{"formula": "CoIn", "sg": "P6/mmm", "xc": "PBEsol", "lattice parameter a [Å]": 5.170, "c-axis lattice parameter [Å]": 4.339}
{"formula": "FeMo4Ta5", "sg": "P4/mmm", "case": "neutral Ta-on-Fe antisite defect (Ta_Fe), 40-atom cell, from the pure elements", "xc": "SOGGA11", "remark": "doubtful: it includes the strain energy of another functional's geometry", "formation energy [eV]": 0.66}
{"formula": "CsLaTe2", "sg": "P6_3/mmc", "xc": "SevenNet-0 (machine-learned potential)", "E_form [eV/atom]": -1.54}
{"formula": "monoclinic O3Sc2", "case": "Sn at the Sc position (Sn_Sc) (site 3 of 3), 1 in 12", "xc": "PET-OMat-S (machine-learned potential)", "energy of substitution [eV]": 5.92}
{"formula": "Cu3Ni2Pt", "sg": "Cm", "case": "(010) surface, 3.9 Å film", "xc": "MACE-MPA-0 (machine-learned potential)", "specific surface energy [J/m2]": 1.78}
{"formula": "B2CrMg2Rh5", "sg": "P4/mbm", "case": "Ga at the B position (Ga_B), 1 in 8", "xc": "r²SCAN", "remark": "not the ground state", "lattice parameter a [Å]": 9.423, "c-axis lattice parameter [Å]": 2.953, "avg. dopant–NN distance (6 neighbors) [Å]": 2.348, "relative change in volume per atom [%]": 2.509}
{"formula": "F6IrLi", "sg": "R-3", "case": "(10-10) surface, 4.5 Å film", "xc": "r²SCAN", "EA [eV]": 7.63}
{"formula": "GdPdSb", "sg": "P6_3mc", "case": "(10-10) surface, 11.8 Å film", "xc": "PBEsol", "specific surface energy [J/m2]": 1.36}